[r2SCAN+rVV10] tetragonal SnGe3 (P-4m2): mean atomic volume = 25.5 A^3/atom
[r2SCAN] GaZr6N4 (P63/mmc): net magnetic moment μ = 0.00 μB per atom
[HSE06+D3] orthorhombic SbAsS3 (Pnma): mean atomic volume = 22.1 A^3/atom
[r2SCAN] tetragonal TbMn2Ge2 (I4/mmm), (112)-oriented surface: surface energy = 1.27 J/m²
[r2SCAN+U] hexagonal barium cobalt orthosilicate (P6_3): formation energy per atom = -2.73 eV/atom
[r2SCAN] cubic lutetium dodecaboride (Fm-3m), (111)-oriented surface: surface energy = 3.11 J/m²
[the study of doping limits (r2SCAN, against HSE06's band edges)] orthorhombic Sr3AlSb3 (Cmce): CBM energy minus n-type Fermi-level pinning energy = -0.10 eV, p-type Fermi-level pinning energy above the valence-band maximum = -0.05 eV, lower of the n-type and p-type doping limits = -0.10 eV
[r2SCAN] orthorhombic TiCu3Zn (Cmcm), (100)-oriented surface: surface energy = 1.75 J/m²